First-principles data

LaAuGaAl2 (Imm2) / r2SCAN / volume per atom 20.7 Å^3/atom
cubic ZrWFe4 (F-43m, cubic) / r2SCAN / volume per atom 13.9 Å^3/atom